Computed values

- AuSbTe2 (space group Amm2): PET-MAD-S 1.6 (machine-learned potential) E_form -0.05 eV atom⁻¹
- C5N4 (space group R3c, #161), pressure: 2 GPa: r2SCAN+D3(BJ) cell volume per atom 12.3 Å3/atom
- CrAsS4 (space group C2/m, #12), input structure: variant 1 in space group C2/m: HSE06 hybrid DFT calculated electronic band gap 1.43 eV
- VReFe4 (space group F-43m, #216): optB88-vdW (remark: doubtful) magnetization M 0.93 μ_B/atom